[hybrid DFT (HSE06)] Cu3Ni3Sn2 in Fmmm, +1.5% biaxial strain in the (100) plane: density of electronic states g(E) within roughly 0.2 eV on either side of the Fermi level = 0.370 states/eV per atom, half-trace of the in-plane stress tensor (compression negative) = 0.192 GPa
[DFT-PBEsol] Ca2Mg2Se3S in Amm2, No. 38: formation energy per atom = -1.60 eV per atom
[BEEF-vdW] ZrSeTe in P-3m1, No. 164: density of electronic states g(E) within roughly 0.2 eV on either side of the Fermi level = 0.270 states/eV per atom
[DFT (r2SCAN)] Si5C in P3m1, No. 156, biaxially strained by -0.8% in the (0001) plane: out-of-plane strain normal to (0001) = 0.332 %
[MACE-MPA-0 (machine-learned potential)] Gd3GaO in Pm-3m, -3.6% uniaxial strain along [001], other dimensions held (remark: not the ground state): frequency of the lowest Γ-point optical mode (negative values denote imaginary frequencies) = 75.86 cm-1
[PBE0] ordered Sc0.5Al0.5N in R-3m, No. 166, biaxially strained by +3% in the (0001) plane: calculated E_gap = 2.25 eV
[DFT (r2SCAN)] Zr5ScRu2Pt4 in I4mm, No. 107: formation energy per atom = -0.94 eV per atom
[B1WC] In2SnTe2S3 in P1: calculated E_gap = 1.61 eV
[HSE06+D3(BJ)] platinum diselenide in R-3m, No. 166, at a pressure of 1 GPa (remark: doubtful: the gap is so narrow that the bands may be crossed or inverted): calculated E_gap = 0.13 eV; vs measured: PtSe2 (1T, P-3m1): band gap = 0.62 eV (film, bilayer, scanning tunneling spectroscopy)
[DFT (r2SCAN)] calcium disulfide in C2/c, No. 15: formation energy per atom = -1.57 eV per atom
[DFT-PBEsol] Cu3Sn in P63/mmc, -2% biaxial strain in the (0001) plane: calculated E_gap = 0.00 eV; vs measured: unstrained Cu3Sn (phase not stated): band gap = 0 eV (a metal, no gap)
[DFT (LDA)] ZrWGeS6 in P3m1: density of electronic states g(E) within roughly 0.2 eV on either side of the Fermi level = 0.218 states/eV per atom